Computed values

According to r2SCAN+U, NaCo3O4 (I-42m) has a mean atomic volume of 12.4 A^3/atom. According to r2SCAN+U, CeYb3ThO5 (R3m) has a density ρ of 10.77 g/cm^3, a ΔE vs. competing phases of 137 meV per atom and a D(E_F) of 0.27 per eV per atom.